Computed values

## Ti6Ga2N (space group P4/mmm), neutral nitrogen vacancy, 36-atom cell, from the pure elements
PET-OMat-S (machine-learned potential) results
formation energy: 3.84 eV

## HfFeIrGa (space group F-43m), (110)-oriented surface, 6.5 Å film
MS0 results
work function: 4.55 eV

## ScZr4In (space group Cmmm)
DFT (LDA) results
computed band gap: 0.00 eV

## CdHg5Se6 (space group P31m)
hybrid DFT (HSE06) results
formation energy: -0.37 eV/atom

## ordered PbSnSe0.5Te1.5 (space group C2/m), (100)-oriented surface, 21.8 Å film
DFT (r2SCAN) results
ionization energy: 4.74 eV

## HfTiFeIr (space group F-43m)
OFR2 results
computed band gap: 0.00 eV

## K3Cu3As2 (space group R-3m), neutral copper-on-arsenic antisite, 32-atom cell, from the pure elements
PET-OMat-S+D3(BJ) (machine-learned potential) results
formation energy: 3.44 eV

## ordered Hf0.5Ti0.5GeO4 (space group Pm), sulfur on the oxygen site (site 7 of 8), 1 in 32
DFT (r2SCAN) results
remark: doubtful: the cells may differ in a second way, such as a distortion that only some of them made, so their differences needn't come from the stated change
substitution energy: 3.04 eV

## Ti6Ga2C (space group P4/mmm), tantalum on the titanium site (12-fold site), 1 in 24
DFT (PBEsol) results
substitution energy: 0.28 eV

## Ga2NP (space group Cm), neutral phosphorus-on-gallium antisite (site 3 of 4), 32-atom cell, from the pure elements
DFT (r2SCAN) results
remark: doubtful
formation energy: 2.14 eV

## Fe10Si, (100) film, about 10 Å thick
optB88-vdW results
net magnetic moment: 2.11 μB/atom

## Ti7VC4 (space group R3m), Zr substituting for Ti (site 2 of 3), 14.3% Zr
HLE17 results
density of states within about 0.4 eV of the Fermi level: 0.788 states/eV per atom

## scheelite-type zirconium germanate, (101)-oriented surface, 4.4 Å film
rigid-ion Morse (force field) results
surface energy: 1.65 J/m2

## Heusler ScAg2In, neutral indium-on-silver antisite, 64-atom cell
DFT (r2SCAN) results
mean outward shift of the defect site's first shell of neighbours: 0.061 Å
largest shift of a host atom: 0.080 Å

## Ag4Al5 (space group P-1), (001) surface, 13.5 Å film
DFT (PBEsol) results
surface energy: 0.88 J/m2

## HfTa2VC3 (space group R3m)
DFT (PBEsol) results
density of states within about 0.4 eV of the Fermi level: 0.601 states/eV per atom